Computed values

Formula  Symmetry  Case  Functional  Remark  Result
CoPO4  Pnma  As substituting for P, 12.5% As  DFT (r2SCAN)  not the ground state  cell spin magnetic moment 32 μ_B; largest local spin magnetic moment μ_spin 3.032 μ_B
A15 Ta3Au  Pm-3n  -  SOGGA11  -  DOS within ~0.4 eV of EF 1.093 states/eV per atom
MnSe2O5  C2/c  -  optPBE-vdW  -  largest local spin magnetic moment μ_spin 4.488 μ_B
Mn2Hg5  -  slab cut parallel to the (100) plane, ≈10 Å thick, Hg → Cd substitution at the outermost Hg sites  hybrid DFT (HSE06)  -  computed electronic band gap 0.00 eV
rhombohedral BiFeO3  R3c  Au substituting for Bi, 1 in 8  r²SCAN+rVV10  -  cell spin magnetic moment 0.000 μ_B; largest local spin magnetic moment μ_spin 3.879 μ_B
Cd2Zn3S5  Cm  (010) surface, 5.8 Å slab  DFT (r2SCAN)  -  CBM depth below vacuum 3.64 eV
VNi3  P63/mmc  (10-10) surface, 8.5 Å slab  hybrid DFT (HSE06)  -  computed electronic band gap 0.00 eV
Ba2HgSb2  Cmc21  neutral Hg vacancy, 30-atom cell, from the pure elements  DFT-PBEsol  doubtful  formation energy 1.73 eV
Zr7C2N5  P-1  neutral Zr vacancy (next to 6 N), 28-atom cell, μi = μi(pure element)  DFT-PBEsol  -  formation energy 3.87 eV
TaNb4Si3  C2/c  neutral Ta-on-Nb antisite, supercell size: 32 atoms  vdW-DF-cx  -  DOS within ~0.4 eV of EF 0.555 states/eV per atom
NaCaVO4  Cmcm  Sn-for-vanadium substitution, 1 of 4 replaced  DFT-PBEsol  doubtful: two programs disagree under PBEsol  cell spin magnetic moment 1 μ_B; largest local spin magnetic moment μ_spin 0.286 μ_B
cubic K2GeF6  -  (110) surface, 5.8 Å slab  WC  doubtful: it includes the strain energy of another functional's geometry  γ_surf 0.19 J m⁻²
Si7Ge  Cm  -  DFT (r2SCAN)  -  crystallographic density Dx 2.740 g cm⁻³; mean nearest-neighbour distance 2.355 Å; lattice parameter along the a axis 14.37 Å; unit-cell parameter b 3.847 Å; lattice parameter c 6.662 Å; conventional unit cell angle β 117.6 °
Sr2ScRuO6  R-3  N-for-O substitution, 1 of 18 replaced  DFT (r2SCAN)  not the ground state; doubtful: two programs disagree under PBEsol  cell spin magnetic moment 5.994 μ_B
VRh2Ga  I4/mmm  (100) surface, 5.9 Å slab  hybrid DFT (HSE06)  -  computed electronic band gap 0.00 eV
IrPdZnSn  I-4m2  (100) surface, 8.3 Å slab  hybrid DFT (HSE06)  doubtful: it includes the strain energy of another functional's geometry  γ_surf 1.25 J m⁻²
Ti2MnFe  Fm-3m  neutral Ti vacancy, supercell size: 32 atoms  DFT (r2SCAN)  doubtful  average outward displacement of the defect's nearest neighbors -0.221 Å; greatest distance moved by any host atom 0.327 Å
CsCl-type RhIn  -  -  PBEsol+DMFT  -  maximum PM-phase persistent d-shell moment 0.089 μ_B; largest equal-time local magnetic moment of any d shell 1.143 μ_B
Ca3Al2P4  C2/c  As-for-P substitution (6-fold site), 1 of 16 replaced  r²SCAN+rVV10  -  substitution energy 0.22 eV
KIrS2  R-3m  (11-20) surface, 7.4 Å slab  optB86b-vdW  -  valence band maximum below the vacuum level 3.76 eV
LiCaSb  Pnma  neutral Li vacancy, supercell size: 24 atoms  hybrid DFT (HSE06)  -  computed largest energy gap near the Fermi level 1.053 eV; computed E_LUMO − E_HOMO 0.000 eV
UV2O6  P-31m  -  PBEsol+SOC  -  largest local spin magnetic moment μ_spin 1.291 μ_B; magnitude of the largest atomic orbital magnetic moment 1.075 μ_B
La4Sn3  I-43d  -  BEEF-vdW  -  DOS within ~0.4 eV of EF 0.711 states/eV per atom
Co3Zn  P4/mmm  (110) surface, 7.1 Å slab  SOGGA  -  γ_surf 2.56 J m⁻²
RhSbS  P213  (001) surface, 12.0 Å slab  r²SCAN+rVV10  doubtful: it includes the strain energy of another functional's geometry  γ_surf 1.31 J m⁻²
CaY2Se4  P2/m  -  r²SCAN0  -  computed largest energy gap near the Fermi level 2.930 eV; computed E_LUMO − E_HOMO 2.930 eV
TiTaMo3  Fmm2  (100) surface, 9.5 Å slab  DFT-PBEsol  -  workfunction 3.92 eV
Cs2VF4  I4/mmm  (001) surface, 14.6 Å slab  vdW-DF2  not the ground state; doubtful: the k-mesh, or the interpolation on it, may be too coarse  largest local spin magnetic moment μ_spin 2.626 μ_B
MnCl2Br2  P-1  -  r²SCAN+rVV10  -  lattice parameter along the a axis 5.916 Å; unit-cell parameter b 6.901 Å; lattice parameter c 6.905 Å
TiSnPtSe6  P312  2D slab, 2 layers thick  hybrid DFT (HSE06)  -  computed Eg (direct) 1.352 eV
Heusler ScCu2Ga  -  -  r²SCAN+SOC  -  DOS within ~0.2 eV of EF 0.318 states/eV per atom; Fermi-surface average of vF 6.446 10⁵ m/s
TiTe5  Cmcm  sheet, 2 layers  HISS  -  DOS within ~0.2 eV of EF 0.069 states/eV per atom